Computed values

According to r2SCAN + a Boltzmann size-effect model, TiAl3-type Ga$_3$Hf ((111) single crystal, in-plane transport perpendicular to [1-10], fully diffuse surface scattering (p = 0)) (remark: not checked against measurements; its bulk resistivity comes from a calculation that missed its lab check) has a square-wire resistivity at 295 K (5 nm wide) of 41.4 μΩ cm, a square-wire resistivity at 295 K (10 nm wide) of 26.7 μΩ cm and a square-wire resistivity at 295 K (20 nm wide) of 19.2 μΩ cm.
According to ωB97M-V/SMD//B3LYP-D4, the aqueous cleavage of the Sb-O bond of Sb(OH)2-OSb(OH)2 (a cluster model of the native oxide of a III-V compound of Sb) by H3PO4 (explicit solvation by 3 further H2O, 1 mol dm⁻³ etchant, by an associative mechanism) (remark: this method missed its lab check) has a Gibbs energy barrier at 25 °C (largest rise from the reactants or any minimum reached first) of 24.6 kJ/mol, a log10 of the Eyring rate per bond in s⁻¹ (25 °C, 1 mol/L of etchant) of 8.5 and a log10 of the second-order Eyring rate constant per bond in L mol⁻¹ s⁻¹ (25 °C, dilute limit) of 8.5.
At the ωB97X-D3(BJ) level, gaseous As(NMe2)⁻ (doublet, anion of: (dimethylamido)arsenic) shows a zero-point energy of 2.204 eV.
According to B3LYP-D4/C-PCM, the fifth intermediate in the aqueous cleavage of the Si-N bond of Si(NH2)F2-NHSiH3 (a cluster model of silicon nitride) by water (3 further explicit waters, in pure water, associative path; at this point: adduct) has a Si-N distance (bond to the leaving group) of 1.962 Å.